formula; space group; system; theory; remark; result
α-Ga2O3 (R-3c) with Ti on 6.25% of the Ga sites (2.6×10²¹ cm⁻³); -; periodic array of neutral dopants, at the undoped r2SCAN lattice, site symmetry 1, no spin-orbit coupling; r²SCAN; "not checked against measurements; another form is close in energy, and other methods may prefer it"; calculated bandgap shift upon doping, measured between the host-like band edges 0.259 eV
reaction MoF5(g) + SiH3N(CH3)2(g) → Mo(N(CH3)2)F4(g) + SiH3F(g) (ligand exchange); -; -; CCSD(T)//ωB97X-D3(BJ); not checked against measurements; ΔH_rxn at 298 K -152.6 kJ mol⁻¹
amorphous Ga2O3; -; "Ga atom (bonded to 5 O; 3.36 Å from the defect) at interstitial H (charge -1; as a hydroxyl; nearest metals Ga at 2.5 Å, Ga at 2.5 Å, Ga at 2.8 Å, Ga at 2.9 Å and Ga at 3.1 Å)"; LAK on r²SCAN geometries; "such values missed their lab check; a learned potential made the glass; metals trap two of the electrons"; ⁷¹Ga quadrupolar coupling constant C_Q 15.9 MHz
silylated SiO2 (α-cristobalite, (101) face) with 2.4 –OSi(CH₃)₃ and 2.4 residual OH per nm²; -; "C atom (in a molecule with no bond to the surface; bonded to 3 H and C; one of 6 alike) of intact adsorbed W(NtBu)2(NMe2)2, coverage 0.61 × 10¹⁴ cm⁻²"; HSE06 ΔSCF on r²SCAN+rVV10 geometries; "its lab check passed, but had no case like this; one of several forms of this termination"; binding energy Eb of the carbon 1s level with respect to the vacuum level of the surface without adsorbates (calibrated to one measured line) 289.26 eV
Mo; Im-3m, cubic; foreign Zn atom on the (110) crystal face, surface: vicinal (5 4 -1) (no reconstruction), step-edge direction: [1-11], terrace width: 11.5 Å, coverage: 1 Zn per 8.1 Å of step; GGA-PBEsol; the same calculation in r2SCAN+rVV10 missed its lab check; "terrace-to-step segregation energy (lowest-energy site on each, positive for enrichment at steps) 0.27 eV; change in step line energy upon Zn segregation from the terrace to the step edge -33 meV/Å; log10 of the step-to-terrace site occupancy ratio (most stable site of each, dilute Boltzmann estimate at 25 °C) 4.5; log10 of the step-to-terrace site occupancy ratio (most stable site of each, dilute Boltzmann estimate at 200 °C) 2.8; log10 of the step-to-terrace site occupancy ratio (most stable site of each, dilute Boltzmann estimate at 400 °C) 2.0"
gallium phosphide GaP; F-43m, cubic; P-site C at the 30° Ga-core Shockley partial, Burgers vector 1/6⟨112⟩, line along ⟨110⟩, glide plane (111), core structure: glide set, with its core atoms paired along the line, one defect per 15.4 Å of line; r²SCAN; "this method missed its lab check in Si; includes the potential of a charged line, which depends on the cell"; "defect–dislocation interaction energy, attraction counted as positive, Fermi energy 0.42 eV above the valence band edge 0.88 eV; defect–dislocation interaction energy, attraction counted as positive, Fermi energy 1.47 eV above the valence band edge 0.09 eV"
W; Pm-3n; V migration by the vacancy mechanism, on W's site, paired with a vacancy of W; RPBE on r²SCAN geometries; the same calculation in r2SCAN missed its lab check on differences between solutes; "activation energy of diffusion with equilibrium vacancies 6.18 eV; Ea for diffusion at constant cv 2.71 eV"
hydroxylated (-111) face of monoclinic-phase HfO2 with singly coordinated OH at 2.3 nm⁻² and bridging OH at 2.3 nm⁻²; -; "band of the bend of OH bonded to two Hf (the highest in wavenumber of 3 such; 2 modes per cell) at the reacting site before the step O-H* + HfCp2Cl2 → O-Hf(C5H5)2Cl* + HCl, 1.3 nm² surface cell"; rev-vdW-DF2; "not checked against measurements; other bonds also changed, which the equation doesn't show"; per-cell infrared absorption intensity for light polarized normal to the surface 7.4 km/mol